Computed values

Co4Ag (space group R-3m) / MACE-MPA-0 (machine-learned potential) / heat of formation 0.2 eV atom⁻¹
PtNiPd2Si2 (space group P-4m2, No. 115), superlattice period 1 + 1 / MN12-SX / average DOS within approximately ±0.4 eV of the Fermi level 0.132 states/eV per atom
Pb2Co (space group I4/mcm, No. 140) / r²SCAN / mass per unit volume 12.69 g/cm³ / avg. NN distance r_NN 2.836 angstrom / unit cell dimension a 6.613 angstrom / c-axis lattice parameter 5.665 angstrom / average distance from Pb to its 15 nearest neighbors 3.284 angstrom
PbAgLa2 (space group Fm-3m, No. 225) / PBEsol / average volume per atom 29 A^3/atom
Zr2TeSeS2 (space group Pm, No. 6), superlattice period 1 + 1 / r2SCAN+D3(BJ) / average volume per atom 26 A^3/atom
CeKCsI5Br (space group Cm, No. 8), superlattice period 1 + 1 / PBEsol / heat of formation -1.6 eV atom⁻¹
scandium monobismuthide (ScBi) (space group P6_3/mmc, No. 194) / mBEEF (remark: doubtful: it includes the strain energy of another functional's geometry) / heat of formation -0.8 eV atom⁻¹
AlCoMn2Sc2 (space group C2/m, No. 12) / PBEsol+DMFT / maximum dynamically screened moment of a d shell in the paramagnetic state 1.104 μB / largest instantaneous d-shell magnetic moment 2.292 μB / QP mass enhancement 2.017
Rh2Ca2SiGeN2 (space group P2_1/m, No. 11), superlattice period 2 + 2 / r²SCAN / average DOS within approximately ±0.4 eV of the Fermi level 0.192 states/eV per atom
BiZnCaH (space group P3m1, No. 156) / r²SCAN / conduction-band effective mass 0.22 m_e
ZrHfI4Cl2 (space group Pm, No. 6), superlattice period 2 + 2 / r2SCAN+D3(BJ) / average distance from Zr to its 8 nearest neighbors 2.886 angstrom / average distance from Hf to its 8 nearest neighbors 2.856 angstrom
zircon-type gadolinium(III) arsenate / PBEsol+U (remark: doubtful) / hole conductivity effective mass (directional harmonic mean) 3.329 m_e
AgAl (space group P-3m1, No. 164), superlattice period 2 + 2 / rSCAN / calculated band gap E_g 0.0 eV
NbSeSH (space group P3m1, No. 156), superlattice period 3 + 3 / DD-r2SCANH / calculated band gap E_g 2.2 eV
W2CoNi (space group I4/mmm) / PBEsol / elastic constant C12 291.6 GPa / elastic constant C13 206.6 GPa / elastic constant C33 423.9 GPa / elastic constant C44 182.3 GPa / highest zone-center phonon frequency of the computed cell 236.3 cm-1 / Poisson's ratio (Voigt–Reuss–Hill average) 0.309
3R-silver gallate / PBEsol / conduction-band effective mass 0.33 m_e